Calculated properties

r2SCAN predicts that WMoRu6 (space group P-6m2) has an average interband ε₂ between 800 and 2500 nm of 55.
r2SCAN gives orthorhombic CuY<sub>2</sub>Si<sub>3</sub> (space group Fmmm) an average interband ε₂ between 800 and 2500 nm of 18.
r2SCAN predicts that YSc2GeC (space group P4/mmm) has an average interband ε₂ between 800 and 2500 nm of 12.
r2SCAN gives Y2Ni3Ge (space group P63/mmc) an average interband ε₂ between 800 and 2500 nm of 37.
r²SCAN+rVV10 predicts that BaSc2Sb2 (space group I4/mmm) has an average interband ε₂ between 800 and 2500 nm of 5.2.
r2SCAN predicts that La4Ni2C5 (space group Pmm2) has an average interband ε₂ between 800 and 2500 nm of 14.
r2SCAN gives orthorhombic Ag<sub>2</sub>Rh<sub>2</sub>La<sub>3</sub>Ge<sub>4</sub> (space group Immm) an average interband ε₂ between 800 and 2500 nm of 25.
r2SCAN predicts that tetragonal Au<sub>4</sub>Pd<sub>4</sub>Ta (space group I4/mmm) has an average interband ε₂ between 800 and 2500 nm of 41.
r2SCAN predicts that hexagonal Ni<sub>13</sub>Nd<sub>3</sub>B<sub>2</sub> (space group P6/mmm) has an average interband ε₂ between 800 and 2500 nm of 53.
r2SCAN predicts that tetragonal Sn<sub>4</sub>Sc<sub>10</sub>N<sub>3</sub> (space group I4/mmm) has an average interband ε₂ between 800 and 2500 nm of 20.
r²SCAN+rVV10 predicts that orthorhombic BiAlSr (space group Pnma) has an average interband ε₂ between 800 and 2500 nm of 7.0.
r2SCAN predicts that CaNiTa2N4 (space group Cmcm) has an average interband ε₂ between 800 and 2500 nm of 12.
r2SCAN gives Cu2Au (space group I4/mmm) an average interband ε₂ between 800 and 2500 nm of 16.
r2SCAN gives tetragonal Au<sub>5</sub>Ag<sub>4</sub>Pd<sub>4</sub> (space group I4/m) an average interband ε₂ between 800 and 2500 nm of 35.
r2SCAN gives orthorhombic Sn<sub>3</sub>PdBa<sub>2</sub> (space group Fmmm) an average interband ε₂ between 800 and 2500 nm of 18.
r2SCAN gives La2Rh5SnB2 (space group P4/mbm) an average interband ε₂ between 800 and 2500 nm of 18.
r2SCAN gives orthorhombic ZnNb<sub>3</sub>N (space group Cmcm) an average interband ε₂ between 800 and 2500 nm of 38.
r2SCAN gives Zr5CuBi3 (space group P63/mcm) an average interband ε₂ between 800 and 2500 nm of 33.
r2SCAN gives rhombohedral Al<sub>7</sub>Nb<sub>6</sub> (space group R-3m) an average interband ε₂ between 800 and 2500 nm of 42.
r2SCAN predicts that tetragonal AlCrMo (space group I4mm) has an average interband ε₂ between 800 and 2500 nm of 27.
r2SCAN gives orthorhombic Sn<sub>2</sub>AlY<sub>2</sub> (space group Immm) an average interband ε₂ between 800 and 2500 nm of 21.
r2SCAN predicts that orthorhombic Al<sub>10</sub>Ru<sub>2</sub>Yb (space group Cmcm) has an average interband ε₂ between 800 and 2500 nm of 32.
r2SCAN gives monoclinic RhHo<sub>2</sub>Ge<sub>2</sub> (space group C2/m) an average interband ε₂ between 800 and 2500 nm of 27.
r²SCAN+rVV10 gives La4AsP2O (space group Cmcm) an average interband ε₂ between 800 and 2500 nm of 5.0.
r2SCAN gives tetragonal AgPd<sub>6</sub>Fe (space group P4/mmm) an average interband ε₂ between 800 and 2500 nm of 42.
r2SCAN predicts that BaPtAuAs2 (space group P4/nmm) has an average interband ε₂ between 800 and 2500 nm of 27.
r2SCAN predicts that monoclinic RhRuSi<sub>2</sub> (space group Cm) has an average interband ε₂ between 800 and 2500 nm of 17.
r²SCAN+rVV10 gives monoclinic Ni<sub>2</sub>NbTeSe<sub>2</sub> (space group P2<sub>1</sub>/m) an average interband ε₂ between 800 and 2500 nm of 13.
r2SCAN gives trigonal In<sub>3</sub>AgY<sub>2</sub> (space group P3m1) an average interband ε₂ between 800 and 2500 nm of 22.
r2SCAN predicts that tetragonal Cu<sub>2</sub>NbTiSi<sub>4</sub> (space group P4mm) has an average interband ε₂ between 800 and 2500 nm of 27.
r2SCAN predicts that tetragonal AuCuSrSi<sub>2</sub> (space group I-4m2) has an average interband ε₂ between 800 and 2500 nm of 17.
r2SCAN predicts that Ta4CuSi (space group I422) has an average interband ε₂ between 800 and 2500 nm of 37.